Calculated properties

Compound & Symmetry & measured & Method & Volume scaling exponent of the magnetic moment & Hydrostatic bulk modulus [GPa] \\
\hline
Au3Ba8Cu & R-3m, no. 166 & - & r2SCAN+rVV10 & -0.74 & 12.3 \\
hexagonal Laves phase Be2V & - & - & r²SCAN & 3.97 & 155 \\
FePt3Cu2 & Cmmm & - & r²SCAN & 0.37 & 214 \\
Al4Cr2Zr & I4/mmm, no. 139 & - & r²SCAN & 1.24 & 106 \\
Mn6PtRu & P4/mmm, no. 123 & - & r²SCAN & 0.69 & 126 \\
FeMn3Si4Y2 & P-4m2, no. 115 & - & r²SCAN & 1.17 & 95.7 \\
BaVSeS2 & Amm2 & - & r²SCAN & 0.34 & 47.7 \\
niobium diselenide (NbSe2) & P-6m2, no. 187 & NbSe2 (P63/mmc): bulk modulus = 41 GPa & r2SCAN+rVV10 & 1.17 & 26.2 \\
Cr2GeTe6 & P-31m, no. 162 & - & r2SCAN+rVV10 & 0.76 & 48.1 \\
Al2FeLaZn & P4/mmm, no. 123 & - & r²SCAN & 1.93 & 73.7 \\
CoIrTiZr & F-43m, no. 216 & - & r²SCAN & 0.94 & 181 \\
Co2GeLa & P6_3/mmc, no. 194 & - & r²SCAN & 1.05 & 84.7 \\